Simulation summary

We ran ωB97M-V/SMD//B3LYP-D4 with no outer waters on the [Co(C$_4$H$_3$O$_6$)(H$_2$O)$_3$] species in an aqueous medium (octahedral, singlet, ligand bound by 1 alcohol O and 2 carboxyl O, protonated at alcohol O; ligand, in any protonation state: L-tartrate) and found that its Wiberg bond index (WBI) of the Co–O(alcohol) bond to the ligand is 0.57, its Wiberg bond order, Co–carboxyl O (minimum) is 0.42, its WBI_max for Co–O(carboxyl) is 0.45, its lowest Wiberg index between cobalt and an aqua ligand is 0.23 and its WBI_max(Co–OH₂) is 0.28.